Relaxed structures from a DFT study of Al on Si's site next to S on Si's site in Si (Fd-3m)

They can include metastable forms and reference structures, such as a clean host or a free molecule. Learned potentials proposed many of the starting structures, and made any amorphous part.

A periodic cell (AlSSi254, charge +1), relaxed in HSE06:
256
Lattice="-10.8781 10.8781 10.8781 10.8781 -10.8781 10.8781 10.8781 10.8781 -10.8781" pbc="T T T"
Si 9.518 9.519 -9.519
Si 10.882 8.163 -8.16
Si 8.159 10.876 -8.158
Si 9.528 6.809 -6.797
Si 6.803 9.518 -6.794
Si 5.44 5.443 -5.434
Si 10.879 5.441 -5.438
Si 8.166 8.159 -5.431
Si 13.597 8.157 -5.446
Si 4.078 4.083 -4.076
Si 9.522 4.084 -4.075
Si 14.962 4.081 -4.077
Si 6.8 6.802 -4.075
Si 12.24 6.802 -4.081
Si 4.078 9.517 -4.079
Si 9.526 9.524 -4.069
Si 6.788 12.24 -4.089
Si 5.44 2.724 -2.715
Si 10.879 2.72 -2.717
Si 2.721 5.442 -2.717
Si 8.16 5.441 -2.717
Si 13.589 5.438 -2.72
Si 5.438 8.16 -2.718
Si 10.89 8.152 -2.706
Si 2.721 10.879 -2.72
Si 8.143 10.88 -2.731
Si 5.438 13.605 -2.727
Si 2.717 16.305 -2.704
Si 4.08 1.361 -1.359
Si 6.801 4.083 -1.356
Si 12.24 4.077 -1.356
Si 4.079 6.8 -1.358
Si 9.516 6.804 -1.354
Si 1.363 9.517 -1.361
Si 6.795 9.52 -1.36
Si 4.079 12.242 -1.364
Si 9.492 12.243 -1.382
Si 4.077 17.676 -1.356
Si 1.358 20.396 -1.359
Si 9.528 1.361 -1.349
Si 1.358 14.947 -1.349
Si -0.001 0 -0.001
Si 5.44 0.003 0.001
Si 10.882 -0.002 0.005
Si 16.315 -0.003 0.002
Si 2.719 2.72 0
Si 8.166 2.727 0.001
Si 13.597 2.712 -0.001
Si 19.04 2.714 -0.001
Si 0.005 5.436 -0.001
Si 5.438 5.44 0.001
Si 16.32 5.416 -0.003
Si 10.89 5.452 -0.006
Si 13.58 8.119 -0.04
Si 2.722 8.161 0.002
Si 8.154 8.162 0.004
Si 0.007 10.879 -0.001
Si 5.438 10.881 -0.001
Si 10.841 10.901 -0.013
Si 2.721 13.593 0.005
Si 2.716 19.035 0.001
Si 4.077 -1.358 1.358
Si 9.518 -1.361 1.361
Si 14.955 -1.361 1.362
Si 1.356 1.363 1.358
Si 6.803 1.364 1.36
Si 12.238 1.357 1.364
Si 17.678 1.356 1.358
Si 4.078 4.079 1.359
Si 9.526 4.089 1.366
Si 14.957 4.067 1.36
Si 1.363 6.798 1.358
Si 6.795 6.798 1.362
Si 12.235 6.807 1.401
Si -1.347 9.519 1.36
Si 4.081 9.52 1.362
Si 9.514 9.52 1.362
Si 1.363 12.237 1.364
Si 6.798 12.239 1.359
Si 4.08 14.957 1.361
Si 1.355 17.673 1.36
Si 5.436 -2.717 2.717
Si 10.877 -2.72 2.72
Si 16.318 -2.719 2.723
Si 2.717 0.002 2.717
Si 8.159 0 2.718
Si 13.595 -0.003 2.722
Si -0.003 2.722 2.721
Si 5.434 2.715 2.718
Si 10.877 2.717 2.72
Si 16.318 2.712 2.72
Si -2.719 5.438 2.728
Si 2.721 5.438 2.72
Si 8.143 5.427 2.722
Si 13.595 5.42 2.721
Si 10.841 8.146 2.742
Si 0.007 8.157 2.72
Si 5.438 8.157 2.723
Si -2.7 10.88 2.721
Si 2.722 10.881 2.722
Si 8.156 10.88 2.722
Si 0.002 13.599 2.72
Si 5.439 13.598 2.72
Si -2.708 16.333 2.722
Si 2.719 16.317 2.718
Si 14.958 -4.079 4.081
Si 1.36 -1.356 4.076
Si 6.8 -1.361 4.076
Si 12.234 -1.362 4.083
Si -1.363 1.361 4.078
Si 4.075 1.359 4.076
Si 9.515 1.358 4.081
Si 14.953 1.356 4.079
Si 1.358 4.082 4.078
Si 6.788 4.069 4.081
Si 12.228 4.073 4.088
Si 17.673 4.077 4.077
Si -1.358 6.802 4.077
Si 4.079 6.795 4.084
Si 9.492 6.776 4.084
Si 14.915 6.807 4.083
Si 1.363 9.522 4.079
Si 6.798 9.517 4.081
Si 12.213 9.451 4.104
Si -1.354 12.247 4.089
Si 4.081 12.241 4.083
Si -4.057 14.983 4.085
Si 1.361 14.96 4.081
Si 8.162 -2.721 5.434
Si 13.597 -2.72 5.44
Si -0.001 0.001 5.437
Si 5.44 0.001 5.432
Si 10.875 0.001 5.442
Si 16.312 -0.002 5.435
Si -2.722 2.72 5.438
Si 2.719 2.72 5.437
Si 8.156 2.718 5.44
Si 13.597 2.717 5.44
Si -0.001 5.441 5.438
Si 5.438 5.431 5.447
Si 10.872 5.437 5.445
Si -2.733 8.152 5.427
Si 2.721 8.163 5.435
Si 8.154 8.157 5.444
Si 0.002 10.879 5.44
Si 5.439 10.878 5.44
Si 10.88 10.865 5.437
Si -2.718 13.604 5.445
Si 2.718 13.6 5.442
Si 5.44 16.314 5.434
Si 13.575 8.146 5.476
Si -5.426 10.901 5.476
Si 6.808 -4.088 6.788
Si 12.239 -4.084 6.796
Si 4.078 -1.359 6.786
Si 9.516 -1.365 6.801
Si 1.35 1.369 6.793
Si 6.795 1.357 6.797
Si 12.236 1.358 6.802
Si -1.364 4.083 6.795
Si 4.073 4.071 6.809
Si 9.514 4.075 6.803
Si 14.952 4.089 6.791
Si -4.085 6.804 6.801
Si 1.358 6.809 6.789
Si 6.795 6.797 6.803
Si 12.233 6.776 6.825
Si -6.801 9.52 6.803
Si -1.37 9.524 6.791
Si 4.08 9.519 6.799
Si 9.515 9.519 6.802
Si -4.057 12.243 6.825
Si 1.361 12.239 6.802
Si 6.803 12.236 6.795
Si 5.441 -2.723 8.135
Si 2.717 0.002 8.139
Si 2.717 5.454 8.147
Si 8.164 -5.445 8.153
Si 10.883 -2.72 8.156
Si 8.159 0.008 8.158
Si -0.007 2.726 8.156
Si 5.445 2.708 8.171
Si 10.877 2.718 8.161
Si -2.722 5.441 8.157
Si 8.156 5.438 8.161
Si -5.443 8.162 8.163
Si -0.008 8.159 8.151
Si 5.438 8.16 8.16
Si 10.873 8.157 8.163
Si -8.161 10.88 8.161
Si -2.708 10.88 8.174
Si 2.719 10.876 8.158
Si 8.156 10.876 8.161
Si 5.44 13.592 8.156
Si 6.807 -6.81 9.51
Si 12.239 -6.802 9.514
Si 4.11 -4.093 9.505
Si 9.529 -4.088 9.51
Si 6.812 -1.391 9.505
Si 1.357 -1.318 9.527
Si 4.037 1.363 9.526
Si 9.52 1.357 9.522
Si -4.084 4.083 9.516
Si 1.354 4.105 9.496
Si 6.793 4.081 9.524
Si -1.364 6.803 9.517
Si 4.077 6.802 9.518
Si 9.514 6.797 9.522
Si -4.079 9.52 9.522
Si 1.355 9.518 9.514
Si 6.797 9.518 9.52
Si 4.08 12.234 9.517
Si 5.48 0.019 10.837
Si 8.182 -2.722 10.876
Si -2.724 2.724 10.877
Si 8.145 2.707 10.872
Si 2.697 2.756 10.865
Si -5.441 5.44 10.879
Si -0.005 5.443 10.877
Si 5.435 5.443 10.882
Si 10.87 5.431 10.879
Si -2.721 8.16 10.879
Si 2.716 8.159 10.877
Si 8.157 8.16 10.879
Si 9.516 -6.797 12.233
Si 6.812 -4.093 12.207
S 4.146 -1.426 12.171
Si 1.335 1.385 12.172
Si -1.364 4.083 12.239
Si 4.077 4.084 12.24
Si 9.508 4.071 12.244
Si -4.081 6.801 12.238
Si 1.358 6.799 12.237
Si 6.799 6.802 12.24
Si 6.79 1.363 12.28
Si 5.479 -2.76 13.616
Al 2.701 0.018 13.616
Si 0.002 2.717 13.584
Si 5.451 2.756 13.62
Si -2.723 5.442 13.596
Si 2.717 5.441 13.6
Si 6.79 -1.318 14.961
Si -1.349 1.354 14.952
Si 4.146 1.385 14.983
Si -4.075 4.076 14.956
Si 1.365 4.069 14.952
Si -6.798 6.798 14.954
Si -1.356 6.794 14.956
Si 5.445 -5.426 16.305
Si -2.713 2.714 16.312
Si 2.733 2.717 16.315
Si 0.005 5.432 16.312
Si 1.365 1.354 17.667
Si -1.354 4.073 17.671
Si 0.005 2.714 19.03
Si -1.357 1.358 20.392

A periodic cell (AlSSi254, net moment 1 μB), relaxed in HSE06:
256
Lattice="-10.8781 10.8781 10.8781 10.8781 -10.8781 10.8781 10.8781 10.8781 -10.8781" pbc="T T T"
Si 9.52 9.522 -9.52
Si 8.161 10.879 -8.158
Si 10.853 8.148 -8.141
Si 6.801 9.519 -6.798
Si 12.239 9.457 -6.795
Si 14.944 6.769 -6.749
Si 10.896 10.857 -5.454
Si 10.876 5.438 -5.434
Si 16.319 5.419 -5.416
Si 13.583 8.139 -5.409
Si 8.159 8.157 -5.437
Si 5.441 10.88 -5.438
Si 9.516 4.076 -4.077
Si 14.957 4.061 -4.059
Si 6.798 6.798 -4.079
Si 12.237 6.778 -4.056
Si 4.08 9.521 -4.08
Si 9.524 9.519 -4.083
Si 6.804 12.239 -4.081
Si 4.083 14.963 -4.076
Si 10.874 2.716 -2.717
Si 16.316 2.706 -2.707
Si 8.156 5.436 -2.718
Si 13.595 5.422 -2.703
Si 5.439 8.16 -2.72
Si 10.875 8.154 -2.716
Si 2.72 10.879 -2.719
Si 8.161 10.876 -2.722
Si 5.442 13.599 -2.719
Si 2.716 16.324 -2.717
Si 14.956 1.35 -1.351
Si 4.033 1.394 -1.389
Si 6.792 4.077 -1.358
Si 17.672 4.081 -1.359
Si 4.08 6.801 -1.361
Si 9.514 6.796 -1.357
Si 14.955 6.797 -1.358
Si 1.369 9.519 -1.351
Si 6.799 9.52 -1.361
Si 12.237 9.517 -1.361
Si 4.081 12.239 -1.36
Si 1.365 14.961 -1.356
Si 12.234 4.068 -1.349
Si 2.685 19.06 -0.076
Si 10.877 -0.003 0.002
Si 16.317 -0.006 0.005
Si 21.718 0.029 -0.022
Si 8.132 2.692 -0.001
Si 13.596 2.712 0.006
Si 2.69 2.758 -0.022
Si 5.435 5.438 0.002
Si 10.865 5.425 0.002
Si 16.314 5.44 0.001
Si 2.725 8.158 0.005
Si 8.156 8.158 0
Si 13.593 8.155 -0.001
Si 0.007 10.879 0.006
Si 5.438 10.877 0
Si 2.723 13.598 0.002
Si 0.027 16.344 -0.001
Si 1.326 1.393 1.294
Si 9.518 -1.361 1.363
Si 14.957 -1.362 1.364
Si 6.761 1.337 1.384
Si 12.236 1.356 1.364
Si 17.677 1.359 1.36
Si 4.075 4.078 1.358
Si 9.501 4.062 1.362
Si 14.957 4.077 1.361
Si 1.361 6.798 1.36
Si 6.798 6.799 1.36
Si 12.231 6.792 1.358
Si -1.358 9.519 1.361
Si 4.081 9.518 1.364
Si 9.517 9.519 1.357
Si 1.363 12.24 1.364
Si 6.798 12.239 1.356
Si -1.343 14.975 1.362
Si 4.08 14.957 1.363
Si 1.382 17.714 1.384
Si 10.879 -2.721 2.721
Si 16.318 -2.719 2.722
Al 2.724 -0.005 2.666
Si 8.155 -0.008 2.725
Si 13.598 0.001 2.722
Si -0.004 2.723 2.701
Si 5.449 2.744 2.737
Si 10.874 2.715 2.722
Si 16.318 2.719 2.719
Si 2.718 5.437 2.721
Si 8.168 5.449 2.719
Si 13.595 5.437 2.718
Si 0 8.158 2.719
Si 5.438 8.157 2.722
Si 10.88 8.162 2.715
Si -2.718 10.88 2.718
Si 2.718 10.877 2.722
Si 8.156 10.878 2.716
Si 0.004 13.601 2.722
Si 5.44 13.596 2.721
Si 2.728 16.32 2.725
Si 5.59 -2.871 2.9
Si 9.518 -4.077 4.08
Si 14.956 -4.078 4.077
Si 12.237 -1.355 4.078
Si 6.828 -1.347 4.129
Si -1.344 1.353 4.074
Si 4.14 1.358 4.083
Si 9.514 1.36 4.083
Si 14.958 1.362 4.082
Si -4.074 4.075 4.077
Si 1.366 4.063 4.074
Si 6.817 4.097 4.079
Si 12.236 4.079 4.079
Si -1.356 6.794 4.077
Si 4.079 6.797 4.08
Si 9.525 6.806 4.077
Si 1.357 9.517 4.082
Si 6.797 9.519 4.077
Si -1.36 12.239 4.079
Si 4.074 12.239 4.078
Si 9.514 12.239 4.074
Si 1.359 14.961 4.083
Si 6.796 14.957 4.08
Si -1.378 17.658 4.079
Si 10.878 -5.436 5.436
Si 16.318 -5.437 5.435
Si 13.598 -2.712 5.433
Si 10.877 0 5.442
Si -2.71 2.712 5.433
Si 2.74 2.701 5.424
Si 8.159 2.722 5.444
Si 13.597 2.724 5.443
Si 0.007 5.429 5.433
Si 5.44 5.438 5.441
Si 10.879 5.44 5.438
Si 16.319 5.436 5.434
Si -2.717 8.157 5.434
Si 2.717 8.156 5.44
Si 8.156 8.158 5.435
Si 13.596 8.158 5.431
Si -0.004 10.878 5.442
Si 5.431 10.877 5.433
Si 10.872 10.878 5.429
Si -2.721 13.597 5.438
Si 2.719 13.598 5.442
Si 8.155 13.597 5.436
Si 8.179 -2.722 5.462
Si 5.459 0.014 5.469
Si 9.512 -6.793 6.793
Si 14.953 -6.792 6.791
Si 6.797 -4.078 6.803
Si 12.238 -4.068 6.789
Si 4.08 -1.361 6.799
Si 9.536 -1.359 6.82
Si 1.368 1.351 6.785
Si 6.819 1.36 6.823
Si 12.238 1.362 6.8
Si -1.356 4.075 6.795
Si 4.078 4.073 6.795
Si 9.521 4.081 6.801
Si -4.074 6.793 6.789
Si 1.358 6.794 6.797
Si 6.799 6.8 6.8
Si 12.238 6.803 6.795
Si -1.365 9.515 6.802
Si 4.077 9.517 6.798
Si 9.511 9.522 6.791
Si -4.083 12.237 6.795
Si 1.357 12.237 6.8
Si 6.787 12.237 6.789
Si 13.597 -5.421 8.143
Si 0.007 2.712 8.148
Si -5.439 8.158 8.137
Si 10.87 8.159 8.148
Si 8.141 10.878 8.143
Si -5.44 13.605 8.148
Si 10.87 -8.151 8.152
Si 8.156 -5.437 8.161
Si 5.437 -2.718 8.162
Si 10.891 -2.719 8.171
Si 2.721 -0.001 8.158
Si 8.175 0.002 8.175
Si 5.443 2.722 8.162
Si 10.881 2.723 8.162
Si -2.717 5.437 8.156
Si 2.722 5.436 8.156
Si 8.162 5.441 8.161
Si -0.001 8.155 8.159
Si 5.437 8.158 8.158
Si -2.727 10.881 8.162
Si 2.718 10.877 8.159
Si 12.23 -6.769 9.492
Si 9.517 -4.075 9.52
Si 6.8 -1.358 9.52
Si -1.358 1.36 9.512
Si 4.08 1.361 9.517
Si 9.53 1.364 9.529
Si -4.078 4.082 9.519
Si 1.359 4.077 9.512
Si 6.802 4.083 9.521
Si -6.781 6.805 9.513
Si -1.363 6.797 9.519
Si 4.078 6.798 9.517
Si 9.521 6.805 9.521
Si -4.086 9.5 9.513
Si 1.358 9.516 9.518
Si 6.796 9.517 9.517
Si -1.364 12.232 9.522
Si 9.488 12.245 9.492
Si -5.463 10.912 10.802
Si 8.153 -8.154 10.878
Si 10.873 -5.434 10.877
Si 8.157 -2.717 10.879
Si -0.001 0 10.875
Si 5.442 0.004 10.878
Si -2.716 2.719 10.876
Si 2.719 2.72 10.875
Si 8.172 2.732 10.88
Si -5.438 5.441 10.886
Si 0 5.436 10.876
Si 5.439 5.442 10.878
Si -2.722 8.157 10.886
Si 2.72 8.159 10.878
Si 8.159 8.162 10.88
S -6.811 9.53 12.038
Si 9.511 -6.792 12.239
Si 6.796 -4.077 12.237
Si 4.08 -1.361 12.234
Si 1.364 1.355 12.234
Si 6.805 1.366 12.236
Si -1.348 4.067 12.238
Si 4.078 4.08 12.235
Si -4.056 6.775 12.245
Si 1.358 6.799 12.234
Si 6.798 6.8 12.238
Si 8.153 -5.434 13.595
Si 5.437 -2.718 13.595
Si 2.722 -0.003 13.593
Si 0.008 2.711 13.596
Si 5.436 2.717 13.594
Si -2.704 5.423 13.602
Si 2.719 5.442 13.594
Si 8.148 5.429 13.598
Si 4.08 -4.081 14.953
Si 1.36 -1.358 14.952
Si 6.8 -1.361 14.953
Si 4.077 1.359 14.952
Si 1.359 4.083 14.952
Si 6.791 4.072 14.956
Si 5.44 0.001 16.309
Si 2.719 2.725 16.307
Si 4.075 -1.356 17.664
Si 1.345 1.374 17.658
Si 2.707 0.012 19.005
Si 1.325 -1.314 20.367

A periodic cell (AlSSi254, charge +1), relaxed in DD-r2SCAN (8.5% exact exchange):
256
Lattice="-10.8755 10.8755 10.8755 10.8755 -10.8755 10.8755 10.8755 10.8755 -10.8755" pbc="T T T"
Si 9.516 9.517 -9.517
Si 10.879 8.161 -8.159
Si 8.157 10.874 -8.156
Si 9.526 6.807 -6.796
Si 6.801 9.516 -6.793
Si 5.439 5.442 -5.433
Si 10.876 5.439 -5.437
Si 8.164 8.157 -5.43
Si 13.593 8.155 -5.445
Si 4.077 4.081 -4.075
Si 9.52 4.082 -4.074
Si 14.959 4.08 -4.077
Si 6.799 6.801 -4.075
Si 12.237 6.801 -4.081
Si 4.077 9.515 -4.079
Si 9.523 9.522 -4.069
Si 6.787 12.236 -4.088
Si 5.439 2.723 -2.715
Si 10.876 2.719 -2.717
Si 2.72 5.44 -2.716
Si 8.157 5.44 -2.717
Si 13.585 5.436 -2.72
Si 10.886 8.15 -2.707
Si 5.436 8.158 -2.717
Si 2.72 10.876 -2.719
Si 8.141 10.877 -2.73
Si 5.437 13.601 -2.726
Si 2.716 16.302 -2.703
Si 4.079 1.36 -1.359
Si 6.799 4.082 -1.356
Si 12.237 4.076 -1.356
Si 4.078 6.799 -1.358
Si 9.513 6.802 -1.354
Si 1.363 9.514 -1.361
Si 6.794 9.518 -1.36
Si 4.078 12.239 -1.363
Si 9.491 12.24 -1.381
Si 4.076 17.672 -1.356
Si 1.358 20.391 -1.359
Si 9.526 1.361 -1.349
Si 1.357 14.944 -1.349
Si -0.001 0 -0.001
Si 5.438 0.003 0
Si 10.879 -0.002 0.005
Si 16.311 -0.003 0.002
Si 2.718 2.719 -0.001
Si 8.164 2.726 0.001
Si 13.593 2.711 -0.001
Si 19.035 2.713 -0.001
Si 0.005 5.435 -0.001
Si 5.436 5.439 0.001
Si 10.886 5.449 -0.007
Si 16.315 5.415 -0.002
Si 13.572 8.114 -0.043
Si 2.721 8.159 0.002
Si 8.152 8.16 0.004
Si 0.007 10.876 -0.001
Si 5.437 10.879 -0.001
Si 10.839 10.897 -0.013
Si 2.72 13.59 0.005
Si 2.715 19.031 0
Si 4.076 -1.357 1.358
Si 9.516 -1.361 1.36
Si 14.951 -1.361 1.362
Si 1.356 1.362 1.357
Si 6.801 1.363 1.359
Si 12.235 1.356 1.364
Si 17.673 1.355 1.358
Si 4.077 4.078 1.359
Si 9.523 4.087 1.365
Si 14.953 4.066 1.36
Si 1.363 6.796 1.358
Si 6.794 6.796 1.361
Si 12.231 6.804 1.4
Si -1.347 9.517 1.36
Si 4.079 9.518 1.362
Si 9.511 9.518 1.361
Si 1.362 12.234 1.364
Si 6.796 12.236 1.359
Si 4.079 14.953 1.36
Si 1.355 17.669 1.359
Si 5.435 -2.717 2.716
Si 10.875 -2.72 2.719
Si 16.314 -2.719 2.722
Si 2.716 0.002 2.716
Si 8.157 0 2.717
Si 13.591 -0.003 2.722
Si -0.003 2.721 2.72
Si 5.433 2.715 2.717
Si 10.874 2.717 2.72
Si 16.314 2.711 2.72
Si -2.718 5.436 2.728
Si 2.72 5.437 2.719
Si 8.141 5.426 2.721
Si 13.592 5.419 2.721
Si 10.839 8.144 2.741
Si 0.007 8.155 2.72
Si 5.437 8.155 2.722
Si -2.701 10.877 2.721
Si 2.721 10.878 2.722
Si 8.154 10.877 2.721
Si 0.002 13.595 2.72
Si 5.438 13.595 2.719
Si -2.708 16.328 2.721
Si 2.718 16.313 2.717
Si 14.954 -4.078 4.08
Si 1.36 -1.356 4.075
Si 6.798 -1.361 4.074
Si 12.231 -1.362 4.082
Si -1.362 1.361 4.077
Si 4.074 1.359 4.075
Si 9.513 1.358 4.08
Si 14.949 1.356 4.078
Si 1.358 4.081 4.077
Si 6.787 4.068 4.08
Si 12.226 4.072 4.087
Si 17.669 4.076 4.076
Si -1.358 6.801 4.076
Si 4.078 6.793 4.082
Si 9.491 6.775 4.083
Si 14.913 6.805 4.082
Si 1.362 9.52 4.078
Si 6.796 9.515 4.08
Si 12.211 9.451 4.102
Si -1.354 12.244 4.087
Si 4.08 12.238 4.082
Si -4.057 14.979 4.083
Si 1.361 14.956 4.08
Si 8.159 -2.72 5.432
Si 13.594 -2.72 5.438
Si -0.001 0 5.436
Si 5.438 0 5.431
Si 10.873 0.001 5.44
Si 16.308 -0.002 5.434
Si -2.721 2.719 5.437
Si 2.718 2.72 5.436
Si 8.154 2.718 5.438
Si 13.593 2.717 5.439
Si -0.001 5.439 5.437
Si 5.437 5.43 5.445
Si 10.869 5.435 5.444
Si -2.731 8.15 5.427
Si 2.72 8.161 5.434
Si 8.152 8.155 5.442
Si 0.002 10.876 5.439
Si 5.438 10.876 5.438
Si 10.878 10.862 5.435
Si -2.717 13.6 5.444
Si 2.717 13.597 5.44
Si 5.438 16.31 5.432
Si 13.572 8.144 5.474
Si -5.426 10.897 5.474
Si 6.805 -4.087 6.787
Si 12.236 -4.083 6.794
Si 4.077 -1.359 6.785
Si 9.514 -1.365 6.799
Si 1.35 1.368 6.791
Si 6.793 1.357 6.795
Si 12.233 1.358 6.8
Si -1.364 4.082 6.793
Si 4.072 4.071 6.806
Si 9.511 4.074 6.801
Si 14.948 4.087 6.79
Si -4.084 6.802 6.8
Si 1.357 6.807 6.787
Si 6.793 6.795 6.801
Si 12.23 6.775 6.822
Si -6.799 9.518 6.802
Si -1.369 9.522 6.79
Si 4.079 9.517 6.797
Si 9.513 9.517 6.8
Si -4.057 12.24 6.822
Si 1.361 12.236 6.8
Si 6.801 12.233 6.794
Si 5.44 -2.721 8.134
Si 2.717 0.001 8.138
Si 2.716 5.453 8.145
Si -0.008 8.157 8.149
Si 8.162 -5.443 8.151
Si 10.88 -2.72 8.154
Si 8.157 0.008 8.155
Si -0.007 2.725 8.154
Si 5.444 2.708 8.169
Si 10.875 2.718 8.158
Si -2.721 5.44 8.156
Si 8.154 5.436 8.159
Si -5.442 8.16 8.161
Si 5.436 8.158 8.158
Si 10.871 8.155 8.161
Si -8.159 10.877 8.159
Si -2.708 10.877 8.172
Si 2.718 10.874 8.156
Si 8.154 10.874 8.159
Si 5.438 13.589 8.154
Si 6.805 -6.807 9.508
Si 12.236 -6.801 9.512
Si 4.108 -4.092 9.503
Si 9.526 -4.087 9.508
Si 6.81 -1.39 9.503
Si 1.356 -1.319 9.524
Si 4.037 1.363 9.524
Si 9.518 1.357 9.52
Si -4.082 4.082 9.514
Si 1.354 4.103 9.494
Si 6.792 4.081 9.521
Si -1.363 6.801 9.514
Si 4.076 6.8 9.516
Si 9.512 6.795 9.52
Si -4.078 9.518 9.519
Si 1.355 9.516 9.512
Si 6.795 9.516 9.518
Si 4.079 12.231 9.515
Si 5.48 0.022 10.833
Si 8.179 -2.721 10.873
Si -2.723 2.723 10.874
Si 8.144 2.708 10.869
Si 2.696 2.755 10.863
Si -5.439 5.439 10.877
Si -0.005 5.442 10.874
Si 5.434 5.442 10.879
Si 10.868 5.43 10.876
Si -2.721 8.158 10.877
Si 2.715 8.157 10.875
Si 8.155 8.158 10.877
Si 9.514 -6.796 12.23
Si 6.81 -4.092 12.205
S 4.142 -1.424 12.171
Si 1.335 1.383 12.17
Si -1.363 4.081 12.236
Si 4.076 4.082 12.237
Si 9.507 4.071 12.241
Si -4.08 6.799 12.235
Si 1.358 6.798 12.234
Si 6.797 6.8 12.237
Si 6.789 1.363 12.276
Si 5.48 -2.762 13.617
Al 2.703 0.016 13.61
Si 0.002 2.716 13.581
Si 5.45 2.755 13.617
Si -2.722 5.44 13.593
Si 2.717 5.44 13.596
Si -1.349 1.354 14.949
Si 1.364 4.068 14.949
Si 6.789 -1.319 14.957
Si 4.143 1.383 14.978
Si -4.074 4.075 14.952
Si -6.796 6.796 14.95
Si -1.356 6.792 14.952
Si 5.444 -5.426 16.302
Si -2.713 2.713 16.308
Si 2.732 2.716 16.311
Si 0.005 5.431 16.308
Si 1.364 1.354 17.662
Si -1.354 4.072 17.667
Si 0.005 2.713 19.025
Si -1.356 1.357 20.387
